At the transition-state theory on optB88-vdW//r²SCAN+rVV10 level, the reaction Mo(CO)6 → Mo(CO)5* + CO at a full inhibitor layer of 2,2,6,6-tetramethyl-3,5-heptanedione (enol) (bound by Hthd + OH* → C11H19O2* + H2O; 1.4 per nm²) on amorphous SiO2 with 4.1 OH per nm² (1.45 nm² cell, gas at 10 Pa) (remark: not checked against measurements; an unconfirmed saddle; one patch of a glass that a learned potential made; the reference layer relaxed to a lower form; the slab has a lower form; with estimated vibrations) shows an Arrhenius activation energy referenced to the adsorbed state at 250 °C of 1.78 eV, a decadic logarithm of the rate coefficient in s⁻¹ for reaction out of the adsorbed state at 250 °C of -5.0, a log10 of the reverse rate constant in s⁻¹ at 250 °C of 6.4 and a decadic logarithm of the reaction probability per incident molecule at 250 °C of -15.2.